Simulation summary

formula, space group, theory, result
orthorhombic ScMgGa₂, "Cmcm, orthorhombic", r²SCAN, "bare Drude plasma energy 4.25 eV; minimum principal-axis bare plasma energy ħω_p,min 4.03 eV; lowest plasmon energy 13.81 eV; absorptance averaged over the solar spectrum in the opaque limit 43 %; luminous transmittance T_lum for a 10 nm thin film 22 %; bandwidth of hyperbolic dispersion 0.00 eV"
tetragonal Ba₂Pt₃AuGa₄, "P4̄m2, tetragonal", r²SCAN, "bare Drude plasma energy 4.21 eV; minimum principal-axis bare plasma energy ħω_p,min 2.63 eV; lowest plasmon energy 11.64 eV; plasmonic quality factor −ε1/ε2 at 633 nm 0.73; absorptance averaged over the solar spectrum in the opaque limit 35 %; luminous transmittance T_lum for a 10 nm thin film 32 %"
hexagonal Zr₃NiRh₂Zn₃, "P6̄2m, hexagonal", r²SCAN, "bare Drude plasma energy 3.48 eV; minimum principal-axis bare plasma energy ħω_p,min 2.79 eV; lowest plasmon energy 14.72 eV; absorptance averaged over the solar spectrum in the opaque limit 39 %; luminous transmittance T_lum for a 10 nm thin film 18 %; bandwidth of hyperbolic dispersion 0.00 eV"
rhombohedral LaAuAl₄Ge₂, "R3̄m, rhombohedral", r²SCAN, "bare Drude plasma energy 3.51 eV; minimum principal-axis bare plasma energy ħω_p,min 1.93 eV; lowest plasmon energy 14.52 eV; absorptance averaged over the solar spectrum in the opaque limit 51 %; luminous transmittance T_lum for a 10 nm thin film 20 %; bandwidth of hyperbolic dispersion 0.06 eV"
tetragonal LaPt₃Si, "I4mm, tetragonal", r²SCAN, "bare Drude plasma energy 3.68 eV; minimum principal-axis bare plasma energy ħω_p,min 3.31 eV; lowest plasmon energy 12.14 eV; absorptance averaged over the solar spectrum in the opaque limit 43 %; luminous transmittance T_lum for a 10 nm thin film 24 %; bandwidth of hyperbolic dispersion 0.00 eV"
trigonal Hf₃TiAs₄, "P3m1, trigonal", r²SCAN, "bare Drude plasma energy 2.77 eV; minimum principal-axis bare plasma energy ħω_p,min 2.01 eV; lowest plasmon energy 19.24 eV; plasmonic quality factor −ε1/ε2 at 633 nm 0.12; absorptance averaged over the solar spectrum in the opaque limit 46 %; luminous transmittance T_lum for a 10 nm thin film 33 %"
tetragonal NdGa₆, "P4/nbm, tetragonal", r²SCAN, "bare Drude plasma energy 4.19 eV; minimum principal-axis bare plasma energy ħω_p,min 2.50 eV; lowest plasmon energy 13.97 eV; absorptance averaged over the solar spectrum in the opaque limit 36 %; luminous transmittance T_lum for a 10 nm thin film 12 %; bandwidth of hyperbolic dispersion 0.00 eV"
rhombohedral Th₂Fe₁₇, "R3̄m, rhombohedral", r²SCAN, "bare Drude plasma energy 3.05 eV; minimum principal-axis bare plasma energy ħω_p,min 2.96 eV; lowest plasmon energy 9.16 eV; absorptance averaged over the solar spectrum in the opaque limit 40 %; luminous transmittance T_lum for a 10 nm thin film 20 %; bandwidth of hyperbolic dispersion 0.00 eV"
tetragonal Sr₂AgZn₄Si₃, "P4̄m2, tetragonal", r²SCAN, "bare Drude plasma energy 4.32 eV; minimum principal-axis bare plasma energy ħω_p,min 2.78 eV; lowest plasmon energy 13.00 eV; absorptance averaged over the solar spectrum in the opaque limit 48 %; luminous transmittance T_lum for a 10 nm thin film 24 %; bandwidth of hyperbolic dispersion 0.20 eV"
trigonal HgSbAs, "P3m1, trigonal", r2SCAN+rVV10, "bare Drude plasma energy 5.37 eV; minimum principal-axis bare plasma energy ħω_p,min 5.09 eV; lowest plasmon energy 14.83 eV; absorptance averaged over the solar spectrum in the opaque limit 35 %; luminous transmittance T_lum for a 10 nm thin film 10 %; bandwidth of hyperbolic dispersion 0.00 eV"
orthorhombic CaGaAl, "Pnma, orthorhombic", r²SCAN, "bare Drude plasma energy 2.87 eV; minimum principal-axis bare plasma energy ħω_p,min 2.09 eV; lowest plasmon energy 13.19 eV; absorptance averaged over the solar spectrum in the opaque limit 43 %; luminous transmittance T_lum for a 10 nm thin film 14 %; bandwidth of hyperbolic dispersion 0.00 eV"
monoclinic La₂Nb₃Si₄, "P2₁/c, monoclinic", r²SCAN, "bare Drude plasma energy 2.14 eV; minimum principal-axis bare plasma energy ħω_p,min 1.81 eV; lowest plasmon energy 15.70 eV; absorptance averaged over the solar spectrum in the opaque limit 47 %; luminous transmittance T_lum for a 10 nm thin film 24 %; bandwidth of hyperbolic dispersion 0.00 eV"
monoclinic AgSb₄, "P2₁/c, monoclinic", r2SCAN+rVV10, "bare Drude plasma energy 3.06 eV; minimum principal-axis bare plasma energy ħω_p,min 2.80 eV; lowest plasmon energy 14.99 eV; absorptance averaged over the solar spectrum in the opaque limit 50 %; luminous transmittance T_lum for a 10 nm thin film 20 %; bandwidth of hyperbolic dispersion 0.00 eV"
ThCr2B6, Immm, r²SCAN, "bare Drude plasma energy 3.45 eV; minimum principal-axis bare plasma energy ħω_p,min 3.04 eV; lowest plasmon energy 10.47 eV; plasmonic quality factor −ε1/ε2 at 633 nm 0.13; absorptance averaged over the solar spectrum in the opaque limit 41 %; luminous transmittance T_lum for a 10 nm thin film 26 %"
orthorhombic YCu₃Zn₂, "Cmmm, orthorhombic", r²SCAN, "bare Drude plasma energy 6.02 eV; minimum principal-axis bare plasma energy ħω_p,min 5.56 eV; lowest plasmon energy 12.86 eV; plasmonic quality factor −ε1/ε2 at 633 nm 1.8; absorptance averaged over the solar spectrum in the opaque limit 27 %; luminous transmittance T_lum for a 10 nm thin film 49 %"
monoclinic Sc₃AsTe₂, "C2/c, monoclinic", r²SCAN, "bare Drude plasma energy 3.31 eV; minimum principal-axis bare plasma energy ħω_p,min 2.50 eV; lowest plasmon energy 16.78 eV; absorptance averaged over the solar spectrum in the opaque limit 61 %; luminous transmittance T_lum for a 10 nm thin film 55 %; bandwidth of hyperbolic dispersion 0.00 eV"
orthorhombic Zr₆Rh₅Cu, "Immm, orthorhombic", r²SCAN, "bare Drude plasma energy 4.63 eV; minimum principal-axis bare plasma energy ħω_p,min 4.28 eV; lowest plasmon energy 11.80 eV; plasmonic quality factor −ε1/ε2 at 633 nm 0.62; absorptance averaged over the solar spectrum in the opaque limit 38 %; luminous transmittance T_lum for a 10 nm thin film 45 %"
tetragonal La₂Pd₃CuAs₄, "P4̄m2, tetragonal", r²SCAN, "bare Drude plasma energy 3.56 eV; minimum principal-axis bare plasma energy ħω_p,min 2.55 eV; lowest plasmon energy 14.72 eV; absorptance averaged over the solar spectrum in the opaque limit 47 %; luminous transmittance T_lum for a 10 nm thin film 29 %; bandwidth of hyperbolic dispersion 0.00 eV"
tetragonal La₂TiIr₄Ge₃, "P4̄m2, tetragonal", r²SCAN, "bare Drude plasma energy 2.77 eV; minimum principal-axis bare plasma energy ħω_p,min 1.76 eV; lowest plasmon energy 15.45 eV; absorptance averaged over the solar spectrum in the opaque limit 50 %; luminous transmittance T_lum for a 10 nm thin film 25 %; bandwidth of hyperbolic dispersion 0.00 eV"
monoclinic LaNiGa, "C2/m, monoclinic", r²SCAN, "bare Drude plasma energy 3.21 eV; minimum principal-axis bare plasma energy ħω_p,min 2.74 eV; lowest plasmon energy 12.84 eV; absorptance averaged over the solar spectrum in the opaque limit 43 %; luminous transmittance T_lum for a 10 nm thin film 25 %; bandwidth of hyperbolic dispersion 0.00 eV"
trigonal YAu₂ZnGa₂, "P3̄m1, trigonal", r²SCAN, "bare Drude plasma energy 5.83 eV; minimum principal-axis bare plasma energy ħω_p,min 4.96 eV; lowest plasmon energy 13.80 eV; plasmonic quality factor −ε1/ε2 at 633 nm 0.45; absorptance averaged over the solar spectrum in the opaque limit 36 %; luminous transmittance T_lum for a 10 nm thin film 31 %"
tetragonal FeNiAu₂, "P4mm, tetragonal", r²SCAN, "bare Drude plasma energy 6.50 eV; minimum principal-axis bare plasma energy ħω_p,min 6.15 eV; plasmonic quality factor −ε1/ε2 at 633 nm 0.48; absorptance averaged over the solar spectrum in the opaque limit 31 %; luminous transmittance T_lum for a 10 nm thin film 25 %; bandwidth of hyperbolic dispersion 0.00 eV"
Sc2AlGe2, C2/m, r²SCAN, "bare Drude plasma energy 2.92 eV; minimum principal-axis bare plasma energy ħω_p,min 2.52 eV; lowest plasmon energy 16.11 eV; absorptance averaged over the solar spectrum in the opaque limit 46 %; luminous transmittance T_lum for a 10 nm thin film 22 %; bandwidth of hyperbolic dispersion 0.00 eV"
orthorhombic La₂Ni, "Cmcm, orthorhombic", r²SCAN, "bare Drude plasma energy 3.54 eV; minimum principal-axis bare plasma energy ħω_p,min 3.21 eV; lowest plasmon energy 10.70 eV; plasmonic quality factor −ε1/ε2 at 633 nm 0.41; absorptance averaged over the solar spectrum in the opaque limit 35 %; luminous transmittance T_lum for a 10 nm thin film 25 %"